Computed values

cubic SrMoO3 in Pm-3m by r2SCAN meta-GGA → magnetization M 0.0 Bohr magnetons per atom
cubic Zr3GaC in Pm-3m, no. 221 by r2SCAN meta-GGA → magnetization M 0.0 Bohr magnetons per atom
orthorhombic sodium orthotitanate (Na4TiO4) in Cmcm, no. 63 by r2SCAN meta-GGA → magnetization M 0.0 Bohr magnetons per atom
triclinic Ti7Ta8VC16 in P-1, no. 2 by r2SCAN meta-GGA (remark: the magnetic order is undecided) → magnetization M 0.0 Bohr magnetons per atom